Computed values

amorphous indium gallium zinc oxide with an atomic ratio of In:Ga:Zn = 1:3:2, O atom (bonded to 1 In, 2 Ga and 1 Zn; to 2 Ga and 1 Zn without the defect; 2.68 Å from the defect) at an O vacancy holding two H (charge +2; as one H on metal and a hydroxyl; the missing O was bonded to 2 Ga and 2 Zn; nearest metals Zn at 1.5 Å, Ga at 1.9 Å, Zn at 2.2 Å, Ga at 2.3 Å and Ga at 3.3 Å) by r2SCAN (remark: such values missed their lab check; a learned potential made the glass; the sign means little, as η is near 1) => quadrupole coupling C_Q of ¹⁷O 3.32 MHz, field-gradient asymmetry η 0.95
SrTiO₃ (perovskite, 8 f.u. cell, 4 Ca in place of Sr, 4 Hf in place of Ti), single-domain crystal at 0 K modeled by one zero-stress SQS, strain held fixed, space group P1, pseudocubic lattice constants a ≤ b ≤ c by r2SCAN+rVV10 with PBEsol's Born charges and ε∞ (remark: this method missed its lab check; the perovskite cell's tilts and polarity may come from its cation order; the cell is polar, so this may be a frozen ferroelectric's response; omits the quantum motion that keeps real SrTiO3 non-polar) => lowest principal static permittivity 44.9, middle principal static permittivity 55.0, highest principal static permittivity 92.9
aluminum nitride, germanium–sulfur complex (Ge_Al–S_N), charge -2, atom: S with 3 Al at 2.20 to 2.25 Å and 1 Ge at 2.32 Å, part of the defect by HSE06 ΔSCF on r2SCAN geometries (remark: such values missed their lab check, which had only other elements) => core-level S 2p binding-energy shift (relative to S on N's site at charge +1) -1.36 eV
amorphous InZnO_x (In/Zn = 2/1), Zn atom (bonded to 4 O at 1.87 to 2.14 Å), undefected host, quenched structure no. 3 by r2SCAN with semicore states (remark: such values missed their lab check; a learned potential made the glass) => quadrupole coupling C_Q of ⁶⁷Zn 28.1 MHz
monoclinic As2Se3 (P21/c), Gd on As's site, on the 4e site with 3 Se neighbours at a mean 2.42 Å, with the pure elements as reservoirs by r2SCAN+rVV10 with HSE06 band edges (remark: not converged with the cell's size; the guest's 4f shell is frozen; not checked against measurements) => formation energy with Fermi level in mid gap -3.98 eV, most stable charge with Fermi level in mid gap 0.00 e
HfO₂/Si(001) stack, Hf atom (bonded to 5 O at 2.01 to 2.17 Å and 1 Hf at 3.46 Å; 2.0 Å from the defect's centre; 6.7 Å into the amorphous HfO2 from the interface) at an O vacancy (charge 0; 6.6 Å into the amorphous HfO2 from the interface) in a stack by PBEsol ΔSCF on HSE06 geometries (remark: atoms' shifts narrowly missed their lab check; one small model of the interface; a final state kept from drawing electrons into an empty level; without the defect, a final state kept from drawing electrons into an empty level; the frozen core made Hf's shifts 21% too large in test molecules) => core-level Hf 4f binding-energy shift (relative to the same atom without the defect) -0.24 eV, initial-state part of the Hf 4f shift (relative to the same atom without the defect) 0.03 eV, final-state (screening) part of the Hf 4f shift (relative to the same atom without the defect) -0.27 eV
amorphous InGaO_x (In/Ga = 1/2), Ga atom (bonded to 5 O; 3.92 Å from the defect) (the lower in coupling of 2 such) at an O vacancy holding one H (charge +1; as H on metal; the missing O was bonded to 3 In and 1 Ga; nearest metals Ga at 1.9 Å, In at 2.1 Å, In at 2.3 Å, In at 2.7 Å and In at 3.6 Å) by LAK on r2SCAN geometries (remark: such values missed their lab check; a learned potential made the glass; the sign means little, as η is near 1) => quadrupole coupling C_Q of ⁷¹Ga -22.4 MHz
gas-phase dissociative electron attachment e⁻ + AlCl2(iPr-amd) → AlCl2⁻ + iPr-amd, iPr-amd: N,N'-diisopropylacetamidinato by ωB97M-V//ωB97X-D3(BJ) (remark: not checked against measurements) => thermochemical threshold energy at 0 K 3.09 eV